Calculated properties

* anatase (TiO2), La-on-Ti substitution (La_Ti): DD-RSH-CAM (remark: a further charge may be stable; this method missed its lab check) q_max (stable charge states) 3 e, minimum stable charge q_min -1 e
* tetragonal PbTiO3 in P4mm, No. 99, Co interstitial defect (Co_i): DD-RSH-CAM (remark: a lower state may be missing; a further charge may be stable; this method missed its lab check) q_max (stable charge states) 3 e, minimum stable charge q_min 0.00 e
* c-BN, Na-on-B substitution (Na_B): r2SCAN with HSE06 band edges (remark: a further charge may be stable) q_max (stable charge states) 0.00 e, minimum stable charge q_min -2 e
* In1 N1, H interstitial defect (H_i): HSE06 (remark: this method missed its lab check) q_max (stable charge states) 1 e, minimum stable charge q_min 0.00 e
* wurtzite BeO in P63mc, Sb on Be's site: HSE06 q_max (stable charge states) 3 e, minimum stable charge q_min -5 e
* CuAu-I GaAlAs2, C-on-Al substitution (C_Al), an ordered alloy: DD-RSH-CAM (remark: this method missed its lab check) q_max (stable charge states) 1 e, minimum stable charge q_min -1 e
* Ge1 Si3 in P-4m2, No. 115, Ag-on-Ge substitution (Ag_Ge), an ordered alloy: r2SCAN with HSE06 band edges (remark: a further charge may be stable; this method missed its lab check) q_max (stable charge states) 0.00 e, minimum stable charge q_min -1 e
* Al7 In1 N8 in Cm, No. 8, Zn-on-In substitution (Zn_In), an ordered alloy: DD-RSH-CAM (remark: a charge may not be stable; a lower state may be missing; a further charge may be stable; this method missed its lab check) q_max (stable charge states) 1 e, minimum stable charge q_min -1 e
* HfZrO4 in P-1, interstitial Si, an ordered alloy: HSE06 (remark: a further charge may be stable; a lower state may be missing; this method missed its lab check) q_max (stable charge states) 4 e, minimum stable charge q_min 0.00 e
* CaF2 in Fm-3m, interstitial N: r2SCAN with HSE06 band edges (remark: a lower state may be missing; the carriers may be the host's own; a charge may not be stable) q_max (stable charge states) 2 e
* α-Si3N4 in P31c, No. 159, Cd-on-Si substitution (Cd_Si), on the 6c site with 4 N neighbours at a mean 1.73 Å: r2SCAN with HSE06 band edges (remark: a further charge may be stable) q_max (stable charge states) 0.00 e, minimum stable charge q_min -2 e
* m-ZrO2, Re-on-Zr substitution (Re_Zr): r2SCAN with HSE06 band edges q_max (stable charge states) 3 e, minimum stable charge q_min -1 e
* In1 P1, C-on-P substitution (C_P): HSE06 (remark: not checked against measurements) q_max (stable charge states) 0.00 e, minimum stable charge q_min -1 e
* ceria (CeO2), Sc-on-Ce substitution (Sc_Ce): HSE06 (remark: a further charge may be stable; not checked against measurements) q_max (stable charge states) 2 e, minimum stable charge q_min -1 e
* alpha-Al2O3 in R-3c, interstitial Ar: r2SCAN with HSE06 band edges (remark: the carriers may be the host's own; a lower state may be missing; a further charge may be stable) q_max (stable charge states) 3 e
* wurtzite CdSe in P63mc, No. 186, B interstitial defect (B_i): r2SCAN+rVV10 with HSE06 band edges (remark: a lower state may be missing) q_max (stable charge states) 3 e, minimum stable charge q_min 0.00 e
* cubic AlP, Co interstitial defect (Co_i): r2SCAN with HSE06 band edges (remark: a lower state may be missing; a charge may not be stable) q_max (stable charge states) 2 e
* corundum-type Ga2O3, Al-on-Ga substitution (Al_Ga): DD-RSH-CAM (remark: the carriers may be the host's own; a charge may not be stable) q_max (stable charge states) 2 e
* wurtzite ZnO in P63mc, B on Zn's site: HSE06 (remark: a further charge may be stable; this method missed its lab check) q_max (stable charge states) 1 e, minimum stable charge q_min 0.00 e
* ZnInGaO4 in R3m, Zr on Ga's site: HSE06 (remark: a further charge may be stable; this method missed its lab check) q_max (stable charge states) 1 e, minimum stable charge q_min 0.00 e
* 3C-SiC, Ta-on-Si substitution (Ta_Si): HSE06 (remark: a further charge may be stable) q_max (stable charge states) 1 e, minimum stable charge q_min 0.00 e
* 2H-WS2 in P63/mmc, No. 194, Cl-on-S substitution (Cl_S): r2SCAN+rVV10 with HSE06 band edges (remark: this method missed its lab check) q_max (stable charge states) 1 e
* Si2ON2 in Cmc21, interstitial Pt: DD-RSH-CAM (remark: a lower state may be missing; a further charge may be stable; this method missed its lab check) q_max (stable charge states) 2 e
* Se1 Zn1, Ti interstitial defect (Ti_i): DD-RSH-CAM (remark: a lower state may be missing; a charge may not be stable; a further charge may be stable; this method missed its lab check) q_max (stable charge states) 3 e
* normal spinel MgAl2O4, In-on-Mg substitution (In_Mg): HSE06 (remark: this method missed its lab check) q_max (stable charge states) 1 e, minimum stable charge q_min -1 e
* Al1 As4 In3 in P-43m, No. 215, W-on-Al substitution (W_Al), an ordered alloy: DD-RSH-CAM (remark: a further charge may be stable) q_max (stable charge states) 1 e, minimum stable charge q_min 0.00 e
* B-Ta2O5 in C2/c, No. 15, Cl interstitial defect (Cl_i): r2SCAN with HSE06 band edges (remark: a lower state may be missing; a further charge may be stable) q_max (stable charge states) 1 e, minimum stable charge q_min -1 e
* YAl3N4 in Cm, Cr on Y's site, an ordered alloy: HSE06 (remark: this method missed its lab check) q_max (stable charge states) 2 e, minimum stable charge q_min -1 e
* As1 In1, Ir-on-In substitution (Ir_In): r2SCAN+rVV10 with HSE06 band edges (remark: a charge may not be stable; a further charge may be stable; this method missed its lab check) q_max (stable charge states) 2 e
* gamma-InSe in R3m, No. 160, F interstitial defect (F_i): r2SCAN+rVV10 with HSE06 band edges (remark: a lower state may be missing) q_max (stable charge states) 0.00 e, minimum stable charge q_min -1 e
* C-type Dy2O3, Al-on-Dy substitution (Al_Dy), on the 8a site with 6 O neighbours at a mean 2.28 Å: r2SCAN with HSE06 band edges (remark: a further charge may be stable) q_max (stable charge states) 3 e, minimum stable charge q_min 0.00 e
* ferroelectric LiNbO3 in R3c, Zr on Nb's site: r2SCAN with HSE06 band edges (remark: a further charge may be stable; this method missed its lab check) q_max (stable charge states) 3 e, minimum stable charge q_min -1 e